First-principles data

1. monoclinic HfO2 (P2_1/c), Rh_Hf, 1/8 substitution: HSE06 length of lattice vector a 5.116 Å, lattice parameter b 5.102 Å, c lattice constant 5.325 Å, doped-site bond distance d_avg, averaged over the 7 nearest neighbours 2.142 Å, relative change in mean atomic volume -0.849 %